DFT (r2SCAN) predicts that Sc6PdAu5 (Cmmm, no. 65) has an unscreened Drude plasma energy of 4.77 eV, a smallest principal value of unscreened ħω_p of 4.26 eV, an energy of the lowest-lying plasmon of 11.88 eV, a plasmonic figure of merit −ε′/ε″ at 633 nm of 0.70, a solar absorptance of an opaque sample of 39 % and a visible light transmittance of a 10 nm film of 63 %.

DFT (r2SCAN) gives Co2RhGa3 (P4/mmm, no. 123) an unscreened Drude plasma energy of 4.26 eV, a smallest principal value of unscreened ħω_p of 3.03 eV, an energy of the lowest-lying plasmon of 19.61 eV, a solar absorptance of an opaque sample of 47 %, a visible light transmittance of a 10 nm film of 29 % and an energy width ΔE of the hyperbolic window of 0.00 eV.

DFT (r2SCAN) gives MgAg2Au8 (C2/m) an unscreened Drude plasma energy of 7.11 eV, a smallest principal value of unscreened ħω_p of 6.74 eV, a plasmonic figure of merit −ε′/ε″ at 633 nm of 3.6, a solar absorptance of an opaque sample of 20 %, a visible light transmittance of a 10 nm film of 55 % and an energy width ΔE of the hyperbolic window of 0.00 eV.

DFT (r2SCAN) predicts that Li6LaPd2 (P4/mmm, no. 123) has an unscreened Drude plasma energy of 4.14 eV, a smallest principal value of unscreened ħω_p of 3.88 eV, an energy of the lowest-lying plasmon of 7.55 eV, a plasmonic figure of merit −ε′/ε″ at 633 nm of 1.2, a solar absorptance of an opaque sample of 31 % and a visible light transmittance of a 10 nm film of 51 %.

DFT (r2SCAN) gives MgRh2Zn6 (C2/m) an unscreened Drude plasma energy of 5.74 eV, a smallest principal value of unscreened ħω_p of 4.83 eV, an energy of the lowest-lying plasmon of 14.16 eV, a plasmonic figure of merit −ε′/ε″ at 633 nm of 0.29, a solar absorptance of an opaque sample of 35 % and a visible light transmittance of a 10 nm film of 27 %.

DFT (r2SCAN) predicts that CaLaPd5As2 (P4/mmm, no. 123) has an unscreened Drude plasma energy of 3.50 eV, a smallest principal value of unscreened ħω_p of 2.83 eV, an energy of the lowest-lying plasmon of 11.51 eV, a plasmonic figure of merit −ε′/ε″ at 633 nm of 0.14, a solar absorptance of an opaque sample of 43 % and a visible light transmittance of a 10 nm film of 29 %.

DFT (r2SCAN) predicts that Cu5AgZn6 (Cmmm, no. 65) has an unscreened Drude plasma energy of 9.22 eV, a smallest principal value of unscreened ħω_p of 9.11 eV, an energy of the lowest-lying plasmon of 11.72 eV, a plasmonic figure of merit −ε′/ε″ at 633 nm of 3.6, a solar absorptance of an opaque sample of 18 % and a visible light transmittance of a 10 nm film of 42 %.

DFT (r2SCAN) predicts that CaLaNi2As2 (P-3m1) has an unscreened Drude plasma energy of 3.34 eV, a smallest principal value of unscreened ħω_p of 0.56 eV, an energy of the lowest-lying plasmon of 14.20 eV, a solar absorptance of an opaque sample of 53 %, a visible light transmittance of a 10 nm film of 40 % and an energy width ΔE of the hyperbolic window of 0.05 eV.

DFT (r2SCAN) gives Y2PdPt3In2 (P3m1, no. 156) an unscreened Drude plasma energy of 4.68 eV, a smallest principal value of unscreened ħω_p of 3.80 eV, an energy of the lowest-lying plasmon of 12.21 eV, a plasmonic figure of merit −ε′/ε″ at 633 nm of 0.37, a solar absorptance of an opaque sample of 39 % and a visible light transmittance of a 10 nm film of 37 %.

DFT (r2SCAN) gives Rh3PdGe2 (Pmc21, no. 26) an unscreened Drude plasma energy of 2.99 eV, a smallest principal value of unscreened ħω_p of 2.38 eV, an energy of the lowest-lying plasmon of 22.13 eV, a plasmonic figure of merit −ε′/ε″ at 633 nm of 0.10, a solar absorptance of an opaque sample of 41 % and a visible light transmittance of a 10 nm film of 24 %.

DFT (r2SCAN) gives Hf2RhAl3 (P63/mmc, no. 194) an unscreened Drude plasma energy of 3.40 eV, a smallest principal value of unscreened ħω_p of 2.53 eV, an energy of the lowest-lying plasmon of 18.28 eV, a solar absorptance of an opaque sample of 45 %, a visible light transmittance of a 10 nm film of 25 % and an energy width ΔE of the hyperbolic window of 0.00 eV.

DFT (r2SCAN) predicts that Fe2IrSi (P4mm) has an unscreened Drude plasma energy of 4.43 eV, a smallest principal value of unscreened ħω_p of 3.62 eV, an energy of the lowest-lying plasmon of 22.46 eV, a plasmonic figure of merit −ε′/ε″ at 633 nm of 0.14, a solar absorptance of an opaque sample of 43 % and a visible light transmittance of a 10 nm film of 22 %.

DFT (r2SCAN) predicts that La5InAl5 (P-6m2, no. 187) has an unscreened Drude plasma energy of 2.11 eV, a smallest principal value of unscreened ħω_p of 2.03 eV, an energy of the lowest-lying plasmon of 12.06 eV, a plasmonic figure of merit −ε′/ε″ at 633 nm of 0.10, a solar absorptance of an opaque sample of 40 % and a visible light transmittance of a 10 nm film of 19 %.

DFT (r2SCAN) gives Sr2Mg5As3N2 (I4/mmm) an unscreened Drude plasma energy of 2.04 eV, a smallest principal value of unscreened ħω_p of 1.15 eV, an energy of the lowest-lying plasmon of 1.32 eV, a spectral width of the transmission window above the plasmon of 0.00 eV, a solar absorptance of an opaque sample of 72 % and a visible light transmittance of a 10 nm film of 82 %.

DFT (r2SCAN) gives ScRuIr2B (P4/mmm, no. 123) an unscreened Drude plasma energy of 4.10 eV, a smallest principal value of unscreened ħω_p of 3.78 eV, an energy of the lowest-lying plasmon of 11.48 eV, a solar absorptance of an opaque sample of 51 %, a visible light transmittance of a 10 nm film of 21 % and an energy width ΔE of the hyperbolic window of 0.00 eV.

DFT (r2SCAN) gives Ca2PtZn (P4/mmm, no. 123) an unscreened Drude plasma energy of 5.70 eV, a smallest principal value of unscreened ħω_p of 5.43 eV, an energy of the lowest-lying plasmon of 5.43 eV, a plasmonic figure of merit −ε′/ε″ at 633 nm of 1.0, a solar absorptance of an opaque sample of 32 % and a visible light transmittance of a 10 nm film of 43 %.

DFT (r2SCAN) gives Zr2Pt9Al (P4/mmm, no. 123) an unscreened Drude plasma energy of 2.82 eV, a smallest principal value of unscreened ħω_p of 2.54 eV, an energy of the lowest-lying plasmon of 23.91 eV, a solar absorptance of an opaque sample of 43 %, a visible light transmittance of a 10 nm film of 12 % and an energy width ΔE of the hyperbolic window of 0.00 eV.

DFT (r2SCAN) predicts that NiAuGa (C2/m, no. 12) has an unscreened Drude plasma energy of 4.63 eV, a smallest principal value of unscreened ħω_p of 4.36 eV, an energy of the lowest-lying plasmon of 13.18 eV, a plasmonic figure of merit −ε′/ε″ at 633 nm of 0.56, a solar absorptance of an opaque sample of 35 % and a visible light transmittance of a 10 nm film of 27 %.

DFT (r2SCAN) predicts that CaAg8 (I4/mmm) has an unscreened Drude plasma energy of 6.61 eV, a smallest principal value of unscreened ħω_p of 6.48 eV, an energy of the lowest-lying plasmon of 3.60 eV, a spectral width of the transmission window above the plasmon of 0.00 eV, a plasmonic figure of merit −ε′/ε″ at 633 nm of 2.7 and a solar absorptance of an opaque sample of 15 %.

DFT (r2SCAN) predicts that Ca2Ir2Pt (Immm, no. 71) has an unscreened Drude plasma energy of 5.80 eV, a smallest principal value of unscreened ħω_p of 1.56 eV, an energy of the lowest-lying plasmon of 9.80 eV, a plasmonic figure of merit −ε′/ε″ at 633 nm of 0.04, a solar absorptance of an opaque sample of 46 % and a visible light transmittance of a 10 nm film of 39 %.

DFT (r2SCAN) gives SrPt2Zn (R-3m, no. 166) an unscreened Drude plasma energy of 3.51 eV, a smallest principal value of unscreened ħω_p of 3.18 eV, an energy of the lowest-lying plasmon of 11.69 eV, a plasmonic figure of merit −ε′/ε″ at 633 nm of 0.06, a solar absorptance of an opaque sample of 41 % and a visible light transmittance of a 10 nm film of 27 %.

DFT (r2SCAN) gives MgZn2Ga3 (Cmmm, no. 65) an unscreened Drude plasma energy of 9.80 eV, a smallest principal value of unscreened ħω_p of 9.51 eV, an energy of the lowest-lying plasmon of 13.47 eV, a plasmonic figure of merit −ε′/ε″ at 633 nm of 1.3, a solar absorptance of an opaque sample of 14 % and a visible light transmittance of a 10 nm film of 9 %.

DFT (r2SCAN) gives Ca5AuSi2 (I4/mcm, no. 140) an unscreened Drude plasma energy of 2.17 eV, a smallest principal value of unscreened ħω_p of 2.02 eV, an energy of the lowest-lying plasmon of 11.79 eV, a solar absorptance of an opaque sample of 53 %, a visible light transmittance of a 10 nm film of 36 % and an energy width ΔE of the hyperbolic window of 0.00 eV.

DFT (r2SCAN) gives YZr2 (Cmcm, no. 63) an unscreened Drude plasma energy of 2.89 eV, a smallest principal value of unscreened ħω_p of 2.52 eV, an energy of the lowest-lying plasmon of 7.32 eV, a plasmonic figure of merit −ε′/ε″ at 633 nm of 0.08, a solar absorptance of an opaque sample of 40 % and a visible light transmittance of a 10 nm film of 19 %.